DFT results

| Compound | System | Theory | Remark | Energy on the substitutional site in the first atomic layer of Ge relative to the main interface site [eV] | Relative energy (Ge site in the 2nd Ge atomic layer vs. main interface site) [eV] | ΔE vs. main interface site (Ge site, Ge interior) [eV] |
|---|---|---|---|---|---|---|
| gallium replacing germanium or silicon at the interface between the Ge layer and the Si0.25Ge0.75(001) substrate | 1.59 × 10¹⁴ atoms per square centimeter | r²SCAN | the alloy is an ordered stand-in | 0.01 | 0.00 | -0.03 |